Crystal & Space group & Theory & Result \\
\hline
AsAuHgPd4 & P4/mmm, No. 123 & r²SCAN & electrons per atom (filled shells, As 4s) 1.6; band centre from the Fermi level (filled shells, As 4s) -12.30 eV; electrons per atom (filled shells, As 4p) 3.4; band centre from the Fermi level (filled shells, As 4p) -4.94 eV \\
As2HfPd7 & I4/mmm, No. 139 & r²SCAN & electrons per atom (filled shells, Hf 5d) 2.7; band centre from the Fermi level (filled shells, Hf 5d) -3.65 eV; electrons per atom (filled shells, Pd 4d) 9.2; band centre from the Fermi level (filled shells, Pd 4d) -3.60 eV; electrons per atom (filled shells, As 4s) 1.6; band centre from the Fermi level (filled shells, As 4s) -12.25 eV \\